Calculated properties

r²SCAN predicts that Ca3MgAl [Pm-3m] has a real part ε_1 of the complex permittivity for 633 nm light of -5.2 and an imaginary permittivity ε″ at 633 nm of 7.0.
r²SCAN gives Fe5Si [P4/mmm] an interband contribution to ε_2 at 0.5 eV of 67, an interband contribution to ε_2 at 0.75 eV of 58, an interband contribution to ε_2 at 1 eV of 36, an interband contribution to ε_2 at 1.25 eV of 30, an interband contribution to ε_2 at 1.5 eV of 27 and an interband contribution to ε_2 at 2 eV of 19.